Co2Hf3Si4 [C2/m], (110) surface, 10.7 Å film
functional: MACE-MPA-0 (machine-learned potential)
surface formation energy: 2.09 J m⁻²

Y5Sc4In4 [I4/m], (101) surface, 13.2 Å thick
functional: r²SCAN
surface formation energy: 1.28 J m⁻²

chalcopyrite cadmium tin arsenide [I-42d], Zr incorporated on the Sn sublattice (Zr_Sn), 25% Zr substitution
functional: B3LYP
calculated widest band gap in the vicinity of the Fermi level: 1.226 eV
calculated energy of the lowest unoccupied state relative to the highest occupied state: 1.226 eV
lab value: undoped CdSnAs2 (chalcopyrite, I-42d): band gap 0.26 eV (0 K)

Sr3YPd8 [Cm], neutral missing Pd atom (v_Pd) (site 3 of 4), 36-atom host supercell
functional: GGA-PBEsol
density of states N(E) averaged over approximately E_F ± 0.4 eV: 0.508 states/eV per atom

Ti2SiAs3 [P-4m2], Hf incorporated on the Ti sublattice (Hf_Ti), substitution level 1/8
functional: mBEEF
density of states N(E) averaged over approximately E_F ± 0.4 eV: 0.320 states/eV per atom

Zr2Se [P63/mmc], (11-20) surface, 5.2 Å film
functional: GGA-PBEsol
density of states N(E) averaged over approximately E_F ± 0.2 eV: 1.200 states/eV per atom

Ti3Ru [Immm], (010) surface, 4.4 Å thick
functional: HSE
calculated electronic band gap: 0.00 eV

Cd2SnO4 [C2/m], (110) surface, 12.5 Å film
functional: HISS+SOC
calculated electronic band gap: 3.08 eV

Co7Ni5 [Pmm2], neutral Ni vacancy (next to 5 Co and 7 Ni), 36-atom cell
functional: HISS
remark: doubtful: the cells may be in different spin or electronic states, so their differences needn't come from the stated change
density of states N(E) averaged over approximately E_F ± 0.4 eV: 0.217 states/eV per atom
spin polarization around the Fermi energy: -2.80 %
total spin magnetic moment of the cell: 52.77 μ_B
largest local magnetic moment (spin contribution): 2.157 μ_B

CdSn5Se6 [C2/m], (010) surface, 12.5 Å thick
functional: r²SCAN
surface formation energy: 0.20 J m⁻²

V4Ni2P3, (010) film, ~10 Å thick ({10-10} of the parent hexagonal lattice)
functional: HSE
calculated electronic band gap: 0.00 eV

RbAlSbH [R3m], (11-20) surface, 17.5 Å film
functional: TASK
calculated minimum direct energy gap: 2.215 eV

Ti3MoGa2 [Cmmm], (100) surface, 6.4 Å film
functional: r²SCAN
surface formation energy: 2.27 J m⁻²

GaAl3Sb4 [Cc], Ti substituting for Al (site 1 of 3), 1 in 12
functional: HSE
remark: doubtful
calculated widest band gap in the vicinity of the Fermi level: 1.316 eV
calculated energy of the lowest unoccupied state relative to the highest occupied state: 1.316 eV

K2Mo3As3 [P-6m2], neutral Mo interstitial (Mo_i), 32-atom host supercell
functional: GAM
density of states N(E) averaged over approximately E_F ± 0.4 eV: 0.481 states/eV per atom

Tl2CrFeF6 [I4/mmm]
functional: vdW-DF-C09
largest local magnetic moment (spin contribution): 3.668 μ_B

Nb2AlC MAX phase [P6_3/mmc], Cr incorporated on the Al sublattice (Cr_Al), substitution level 1/8
functional: r²SCAN
length of lattice vector a: 3.105 Å
lattice parameter c: 14.01 Å
average distance from the dopant site to its 12 nearest neighbors: 3.004 Å
change in cell volume per atom: 0.432 %

Na2ZrF6 (disodium hexafluorozirconate) [P-31m], neutral Zr interstitial (Zr_i), 27 atoms per supercell, pure elements as reference
functional: GGA-PBEsol
formation energy E_f: 3.78 eV

Mo2PtPd6 [C2/m], (001) surface, 11.6 Å thick
functional: WC
vacuum work function: 4.79 eV

ordered Sc3AsTe1.5Se0.5 [C2/m], neutral missing Sc atom (v_Sc) (next to 1 As, 2 Se and 3 Te), 36 atoms per supercell, pure elements as reference
functional: MACE-MPA-0 (machine-learned potential)
formation energy E_f: 1.08 eV

monoclinic yttria [C2/m], Sr incorporated on the Y sublattice (Sr_Y) (site 2 of 3), substitution level 1/12
functional: GGA-PBEsol
substitution energy: 4.36 eV

Ca2Cu2Ga [C2/c]
functional: GGA-PBEsol
density of states N(E) averaged over approximately E_F ± 0.2 eV: 0.590 states/eV per atom
G_Hill: 23.88 GPa
E_Hill: 62.64 GPa
polycrystalline Poisson's ratio ν (Hill average): 0.311
polycrystalline longitudinal elastic wave velocity v_l: 4.346 km s⁻¹
polycrystalline shear wave velocity: 2.275 km s⁻¹

BaSi6 [Cmcm], In substituting for Si (site 2 of 3), 1 in 36
functional: LDA
density of states N(E) averaged over approximately E_F ± 0.4 eV: 0.344 states/eV per atom

Ba2Pt3PdGa4 [C222], neutral Pd-on-Ga antisite (Pd_Ga) (site 1 of 3), 30-atom host supercell
functional: MVS
density of states N(E) averaged over approximately E_F ± 0.4 eV: 0.487 states/eV per atom

SrSeO4 [P21/c], Pb substituting for Sr, 1 in 4
functional: HSE
calculated widest band gap in the vicinity of the Fermi level: 5.999 eV
calculated energy of the lowest unoccupied state relative to the highest occupied state: 5.999 eV

Co4Ga3Al [P4/mmm]
functional: r²SCAN
density of states N(E) averaged over approximately E_F ± 0.2 eV: 0.546 states/eV per atom
G_Hill: 102.2 GPa
E_Hill: 262.4 GPa
C11: 289.7 GPa
C12: 158.7 GPa
C13: 157.0 GPa

Sc3Ru2Cu [P4/mmm], (110) surface, 4.5 Å film
functional: r²SCAN
density of states N(E) averaged over approximately E_F ± 0.2 eV: 0.831 states/eV per atom

Y2Ni4CuP3 [P-4m2], neutral missing P atom (v_P) (5-fold site), 40-atom host supercell
functional: r²SCAN
density of states N(E) averaged over approximately E_F ± 0.4 eV: 0.521 states/eV per atom

ordered Mg0.5Zn0.5Mn2Se3 [Amm2]
functional: HSE
magnetic moment per atom: 1.67 μB/atom

ordered Zr1.5Ti1.5TaSi4 [Pm], neutral missing Ti atom (v_Ti) (site 1 of 3), 32 atoms per supercell, pure elements as reference
functional: r²SCAN
formation energy E_f: 2.59 eV

LaY4As5 [C2/m], (110) surface, 7.8 Å thick
functional: HSE
remark: doubtful: this k-mesh is coarse for a metal
E_vac − E_VBM: 4.29 eV

CdSnO3 [Pnma], (100) surface, 5.6 Å film
functional: r²SCAN
surface formation energy: 1.25 J m⁻²